When Ga3PAs2 in P63mc (+1.6% biaxial strain in the (10-10) plane, other dimensions held) is calculated with LAK, the hole mass (harmonic mean over directions) is 0.204 m_e. We ran LDA+U on AgCrS$_2$ in P$\bar{3}$m1, trigonal (on the lattice of NaCrS2) and found that its net moment is 0.75 μB per atom. We ran PBEsol on ordered Hf$_{0.5}$Zr$_{0.5}$O$_2$ in P2$_1$, monoclinic and found that its theoretical band gap is 4.06 eV. When TiCu in P$\bar{6}$m2, hexagonal is calculated with MACE-MPA-0 (machine-learned potential) (remark: without LO-TO splitting), the top optical phonon is 226 cm⁻¹. We ran r²SCAN on Sn$_4$C$_9$Si$_3$ in P3m1, trigonal and found that its density of states within about 0.4 eV of the Fermi level is 0.093 states/eV per atom. When ordered W$_{0.5}$Mo$_{0.5}$ in Cmmm, orthorhombic is calculated with PBE+rVV10L, the density of states within about 0.2 eV of the Fermi level is 0.534 states/eV per atom. We ran PET-OMat-S (machine-learned potential) on Ba$_2$CuCrF$_8$ in Fmmm, orthorhombic (+0.75% biaxial strain in the (100) plane) and found that its energy relative to the unstrained cell is 0.563 meV/atom and its mean in-plane stress, positive in tension is 0.700 GPa. When a sheet of GeSb2Te4 is calculated with HSE06, the electron affinity is 3.98 eV. When ordered Ge$_{0.5}$Si$_{0.5}$O$_2$ in P2$_1$, monoclinic (-1% biaxial strain in the (001) plane) is calculated with HSE06@PBE, the theoretical smallest direct gap is 6.104 eV. We ran r²SCAN on cinnabar HgTe (-1% biaxial strain in the (0001) plane) and found that its theoretical smallest direct gap is 1.106 eV. In the lab, unstrained HgTe (F-43m) shows a band gap of 0.0 eV (300 K). We ran PBE on Pb2OTe in R-3m and found that its volume is 25.6 Å³ per atom. We ran PBE on BaFe$_2$SnO$_6$ in P4/mmm, tetragonal (on the lattice of PbFe2SnO6) and found that its net moment is 0.65 μB per atom. We ran PBEsol on rock-salt CdS in Fm-3m (+1.5% biaxial strain in the (001) plane) and found that its density is 5.962 g/cm³, its mean distance to the nearest neighbour is 2.674 Å, its shortest distance from Cd to its first shell of neighbours is 2.674 Å, its longest distance from Cd to its first shell of neighbours is 2.743 Å and its strain normal to the (001) plane is -1.078 %. Experiment gives unstrained CdS (greenockite, hexagonal, P63mc) a density of 4.82 g/cm³. We ran PBE+D3(BJ) on LiZr$_4$N$_4$Cl$_4$ in R$\bar{3}$m, rhombohedral (+1.5% biaxial strain in the (0001) plane, other dimensions held) and found that its density of states within about 0.4 eV of the Fermi level is 0.149 states/eV per atom, its energy relative to the unstrained cell is 5.695 meV/atom and its mean in-plane stress, positive in tension is 3.733 GPa. When Sc$_3$Al$_2$InN$_6$ in C2/m, monoclinic (-1.5% biaxial strain in the (001) plane) is calculated with PBEsol, the volume is 10.3 Å³ per atom. When TiBO$_3$ in R$\bar{3}$c, rhombohedral (on the lattice of LuBO3) is calculated with RPBE+U, the density of states within about 0.2 eV of the Fermi level is 0.736 states/eV per atom, the spin polarisation near the Fermi level is 100 % and the largest spin moment on one atom is 0.969 μB. We ran PBE on RbSnBr$_3$ in Pm$\bar{3}$m, cubic (+1% biaxial strain in the (111) plane) and found that its lowest optical phonon at the zone centre (negative if imaginary) is -33.45 cm⁻¹. We ran PBEsol on chalcopyrite CuAlSe2 in I-42d (+3% biaxial strain in the (001) plane) and found that its lattice constant a is 5.728 Å, its lattice constant c is 10.61 Å, its density is 4.738 g/cm³, its mean distance to the nearest neighbour is 2.420 Å, its shortest distance from Cu to its first shell of neighbours is 2.419 Å and its longest distance from Cu to its first shell of neighbours is 2.419 Å. Experimentally, unstrained CuAlSe2 (chalcopyrite, I-42d) has a = 5.617, c = 10.92 Å (298 K) and a density of 4.7 g/cm³. When Co6TaGeSi in P-6 (no spin) is calculated with PBE (remark: doubtful: it includes the strain energy of another functional's geometry), the energy relative to the ferromagnetic start is 11.42 meV per Co atom. When hexagonal Ge$_2$Sb$_2$Te$_5$ in P$\bar{3}$m1, trigonal (-0.8% biaxial strain in the (0001) plane) is calculated with rVV10, the energy relative to the unstrained cell is 0.953 meV/atom and the mean in-plane stress, positive in tension is -0.614 GPa. We ran HSE06 on TiSiO$_4$ in P2, monoclinic (-1.5% uniaxial strain along [001]) and found that its theoretical band gap is 5.78 eV. We ran PET-OMat-S (machine-learned potential) on RhSb3 in Im-3 and found that its lowest optical phonon at the zone centre (negative if imaginary) is 70.68 cm⁻¹. We ran MACE-MPA-0 (machine-learned potential) on Ag2CoSn in Pm and found that its lowest optical phonon at the zone centre (negative if imaginary) is 55.53 cm⁻¹. We ran HSE06@PBE on Zn$_6$S$_5$Se in P3m1, trigonal and found that its theoretical band gap is 2.72 eV. We ran r²SCAN on Ta$_3$IrSi$_4$ in Pm, monoclinic and found that its energy of formation is -0.33 eV per atom. We ran PBE on β-LiAl (at 12 GPa) and found that its volume is 13.5 Å³ per atom. We ran LDA on Sc3LaB in Pm-3m and found that its volume is 21.3 Å³ per atom. We ran PBEsol on Sb$_2$TiScO$_6$ in Pmm2, orthorhombic and found that its volume is 13.4 Å³ per atom. We ran PBE on Cs$_3$La$_3$Si$_2$Cl$_4$ in Cc, monoclinic and found that its mean distance from the Cl site to its first shell of neighbours is 3.143 Å. When monoclinic Na$_2$CO$_3$ (+2% biaxial strain in the (010) plane, other dimensions held) is calculated with r²SCAN, the mean electron mass is 0.61 electron masses. We ran PBE on MgPbF$_6$ in P4/mmm, tetragonal (at 3 GPa) and found that its density of states within about 0.2 eV of the Fermi level is 0.311 states/eV per atom. When Ge7Si in Amm2 is calculated with revPBE, the lowest optical phonon at the zone centre (negative if imaginary) is 59.88 cm⁻¹.